NiPt4Co [P4/mmm, no. 123], (101) slab, film 10.5 angstroms in thickness by HSE (remark: doubtful: it includes the strain energy of another functional's geometry) → E_surf 1.82 J/m^2
Cs2AgPbBr3Cl3 [Fmm2] by LDA → density of electronic states g(E) within roughly 0.4 eV on either side of the Fermi level 0.137 states/eV per atom
wurtz-stannite copper zinc silicon sulfide, Cd-for-Si substitution, on 1 of 4 sublattice sites by rMS-RPBEl (remark: doubtful: it includes the strain energy of another functional's geometry) → substitution energy 1.76 eV
AlPt2Y3Mg3 [P-62m, no. 189] by r²SCAN → theoretical band gap 0.00 eV
elpasolite CrNaK2F6, (110) slab, film 5.8 angstroms in thickness by r²SCAN → E_surf 0.53 J/m^2
bcc iron, substitutional Pd dopant, on 1 of 32 sublattice sites by TASK → density of electronic states g(E) within roughly 0.4 eV on either side of the Fermi level 0.691 states/eV per atom, spin polarization P close to the Fermi level -66.82 %, cell spin magnetic moment 87.12 μB, maximum spin magnetic moment on a single atom 2.911 μB
InBa3Se4Br [Fmmm, no. 69], Cl-for-Se substitution, on 1 of 16 sublattice sites by r²SCAN → cell spin magnetic moment 1 μB, maximum spin magnetic moment on a single atom 0.239 μB
chalcopyrite AgGaS2 [I-42d], Pb substituting for Ga, 1 in 16 by GGA-PBEsol (remark: doubtful: the moment doesn't fit the electron count, so bands are partly filled on this k-mesh) → cell spin magnetic moment 0.745 μB, maximum spin magnetic moment on a single atom 0.094 μB
FeSrO6I [P312, no. 149], (11-20) slab, film 5.2 angstroms in thickness by HISS (remark: not the ground state) → magnetic moment per atom 0.33 μ_B/atom
Bi2SnBa2 [Cmc2_1, no. 36], (100) slab, film 9.4 angstroms in thickness by HSE → theoretical band gap 0.76 eV
TiVS3 [P21/m], P substituting for S (4-fold site), 1 in 18 by r2SCAN+SOC → density of electronic states g(E) within roughly 0.4 eV on either side of the Fermi level 0.626 states/eV per atom
zinc diarsenide [P4_32_12, no. 96], (001) slab, film 14.5 angstroms in thickness by GGA-PBEsol → ionisation energy 4.75 eV
Pb2CoGdSi [Fmm2, no. 42] by GGA-PBEsol → magnetic moment per atom 1.38 μ_B/atom
La2Pd4Ge3As [P4mm], neutral As-on-Ge antisite (site 3 of 3), 30-atom cell, from the pure elements by PET-OMAD-S (machine-learned potential) → E_f -0.08 eV
Hf4SbAs2P [P-6m2], Bi substituting for Sb, 1 in 4 by GGA-PBEsol → substitution energy 0.75 eV
Cd5S3Se2 [C2], Cu substituting for Cd (site 1 of 3), 1 in 15 by r2SCAN+D3(BJ) → cell spin magnetic moment 1 μB, maximum spin magnetic moment on a single atom 0.373 μB
GaPd2Sr [R-3m, no. 166], neutral Ga vacancy defect (site 1 of 2), supercell of 48 atoms by LDA → density of electronic states g(E) within roughly 0.4 eV on either side of the Fermi level 0.408 states/eV per atom
YSc7 [Fm-3m], neutral Sc vacancy (next to 10 Sc and 2 Y), 32-atom cell by r²SCAN → mean radial displacement of the defect's first coordination shell (positive outward) 0.016 angstrom, largest host-atom relaxation distance 0.114 angstrom
Cd2ZnHgS4 [Amm2, no. 38] by GGA-PBEsol → ΔHf -0.54 eV per atom
CuSr2O2ClI [I4mm, no. 107], (100) slab, film 4.0 angstroms in thickness by BEEF-vdW → electron work function 5.55 eV
NbScGe [P4/nmm, no. 129], (001) slab, film 7.4 angstroms in thickness by r2SCAN+SOC → electron work function 2.48 eV
GaIn3ScN5 [R3m, no. 160], (11-20) slab, film 3.4 angstroms in thickness by GGA-PBEsol → ionisation energy 4.86 eV
CaSr4O5 [I4/m, no. 87], (001) slab, film 7.6 angstroms in thickness by N12-SX → theoretical minimum vertical band gap 3.318 eV
W3TaS4Se4 [Pm, no. 6], Sb-for-W substitution (site 3 of 3), on 1 of 6 sublattice sites by r2SCAN+D3(BJ) → cell parameter a 5.810 angstrom, lattice parameter b 3.358 angstrom, unit cell dimension c 12.62 angstrom, mean distance between the dopant and its 6 nearest neighbours 2.614 angstrom, volumetric strain based on volume per atom 4.171 %